| compound | case | functional | remark | Ga 1s BE shift (initial state only) vs. mean Ga BE of the defect-free film [eV] | initial-state ΔBE(Ga 1s) vs. the same atom without the defect [eV] |
|---|---|---|---|---|---|
| amorphous gallium zinc oxide with an atomic Ga:Zn ratio of 2:1 | Ga atom (bonded to 4 O; 3.39 Å from the defect) at an O vacancy with one H 2.6 Å away (charge -1; as H on metal; the missing O was bonded to 3 Ga; the metals nearest to the vacant site are Ga at 1.4 Å, Ga at 1.6 Å, Ga at 2.2 Å, Ga at 3.4 Å and Zn at 3.4 Å) | r²SCAN | not checked against measurements; a learned potential made the glass; metals trap two of the electrons; without the cell's charged background, about 0.2 eV higher per unit of positive charge; with the core hole its sign may differ | -0.14 | -0.03 |